Q: What does r2SCAN on HSE06 geometries give for Be on Ga's site next to Ca on Ga's site in wurtzite GaN (P63mc) (charge -1, spin 1/2, about C1 symmetry, nucleus: Ga with 4 N at 1.94 to 1.96 Å, 4.46 Å from the atom with the most spin) (remark: the isotropic part lacks core polarization; in a test radical the isotropic part was over 25% off the all-electron value)?
A: The Fermi contact term for ⁶⁹Ga is 20.5 MHz and the axial hyperfine coupling constant b of ⁶⁹Ga (with A∥ = a + 2b) is 7.92 MHz.